First-principles data

SrCoSO₂ in P4/mmm, No. 123 was studied in DFT-PBE, where its formation energy from the elements equals -1.1 eV atom⁻¹.